Calculated properties

At the r2SCAN level, B₂Cs₆OS₅ (space group Pm) shows a mean nearest-neighbour distance of O of 1.327 angstrom and a mean nearest-neighbour distance of S of 1.859 angstrom.
According to r²SCAN+D3(BJ), NbO₁₀Sb₂Ta (space group Amm2) has a reciprocal of the direction-averaged inverse hole effective mass of 4.623 m0.
According to optB88-vdW, ScAuSe2 (space group R3m) has a volume per atom of 24.0 A^3/atom.
According to PET-OMAD-S (machine-learned potential), Pb₂SeTe (space group R-3m) has a stiffness matrix element C44 of 40.34 GPa, a polycrystalline Poisson's ratio ν (Hill average) of 0.293, an aggregate compressional wave velocity V_P of 2.882 km/s, a polycrystalline transverse sound velocity of 1.559 km/s and a θ_D from elastic constants of 165.2 K.
According to HISS, AgCuIn₂ (space group Pm) has a calculated band gap of 0.00 eV.
According to optB86b-vdW, ZnThBr6 (space group C2/m) has a reciprocal of the direction-averaged inverse hole effective mass of 1.545 m0.
According to PBEsol, BrF₂Rb (space group P6₃/mmc) (-1% biaxial strain in the (0001) plane) has a volume per atom of 26.6 A^3/atom.
At the LDA level, CdPb3Se3Te (space group R3m) shows a CBM effective mass of 0.21 m0.
At the SevenNet-0 (machine-learned potential) level, LaCrSi2 (space group Cmcm) (remark: not the ground state) shows an arithmetic mean of the Voigt and Reuss shear moduli of 33.43 GPa, an E_Hill of 89.36 GPa, a polycrystalline Poisson's ratio ν (Hill average) of 0.337, an aggregate compressional wave velocity V_P of 5.022 km/s, a polycrystalline transverse sound velocity of 2.493 km/s and a θ_D from elastic constants of 311.8 K.
According to GFN1-xTB (tight binding), Cu₇Si (space group Fm-3m) has a volume per atom of 13.9 A^3/atom.
According to WC, Ca₂Pd₃Si (space group R-3m) has a mean density of states in a window of roughly ±0.2 eV centred on E_F of 0.326 states/eV per atom.
According to PET-OMat-S (machine-learned potential), CuMoRu₂ (space group P4/mmm) has a volume per atom of 13.9 A^3/atom.
At the r2SCAN level, Mo₂N₃Ti₂ (space group C2/m) shows an E_form of -1.13 eV atom⁻¹.
According to SevenNet-0 (machine-learned potential), CoCu₂Se₄Si (space group Fmm2) has a volume per atom of 21.1 A^3/atom.
At the HSE06 level, O₇Pb₂Sb₂ (space group Imma) shows a lowest zone-center optical phonon frequency (negative if imaginary) of -45.53 cm⁻¹.
According to PBEsol, CdS₂Sn (space group R-3m) has an E_form of -0.51 eV atom⁻¹.
At the HSE06 level, PtS₄Sn (space group Imma) (on the lattice of SnPtSe4) shows a calculated direct band gap of 1.996 eV.
At the rVV10 level, As₂Te₅ (space group C2/m) shows a volume per atom of 32.6 A^3/atom.
According to rMS-RPBEl, GeSi₂ (space group Imma) (at 4 GPa) has a volume per atom of 20.3 A^3/atom.
At the PET-OMat-S (machine-learned potential) level, Cu₄Sb₁₀Sn (space group R3m) shows an E_form of 0.18 eV atom⁻¹.
According to PBEsol, AlGa₂Li₃O₆ (space group P-31m) (remark: doubtful) has a reciprocal of the direction-averaged inverse hole effective mass of 1.191 m0.
According to HSE06, FeW (space group Cmmm) has a calculated band gap of 0.00 eV.
According to r2SCAN, Pb2GeSe2Te (space group P3m1) (on the lattice of Pb2SnSe2Te) (remark: without LO-TO splitting) has a maximum zone-center phonon frequency (no LO-TO splitting) of 156 cm⁻¹.
At the RPA@PBEsol level, Mn₂Si₂Y (space group I4/mmm) (remark: doubtful: it includes the strain energy of another functional's geometry) shows an E_form of -0.63 eV atom⁻¹.
According to r²SCAN+SOC, Al₂CuTi (space group P4/mmm) has a calculated band gap of 0.00 eV.
At the PET-OMat-S (machine-learned potential) level, Lu2BiAsO8 (space group C2) (-1.2% biaxial strain in the (001) plane) shows a strain energy per atom of 2.705 meV atom⁻¹ and a mean biaxial stress (tension positive) of -3.006 GPa.
According to LDA, AlB₂GaP₄ (space group Amm2) has a volume per atom of 15.4 A^3/atom.
At the HSE06 level, AgAlZn (space group P-6m2) shows a calculated band gap of 0.00 eV.
At the HSE06 level, Al₉LaY₂ (space group R-3m) (remark: doubtful: it includes the strain energy of another functional's geometry) shows an E_form of -0.46 eV atom⁻¹.
At the r2SCAN level, Hf₂Sn (space group Cmmm) (remark: without LO-TO splitting) shows a maximum zone-center phonon frequency (no LO-TO splitting) of 177 cm⁻¹.
At the WC level, Al₂YZn₂ (space group I4/mmm) shows a lowest zone-center optical phonon frequency (negative if imaginary) of 101.8 cm⁻¹.
At the HLE17 level, Cl₄CsGeRb (space group I4mm) shows a reciprocal of the direction-averaged inverse hole effective mass of 0.352 m0.